We ran DFT (LDA) on Sc2CH2 (space group P-3m1) and found that its K0 is 139 GPa.
When Y₃NbO₇ (space group No. 63) is calculated with SevenNet-l3i5 (machine-learned potential), the K0 is 138 GPa.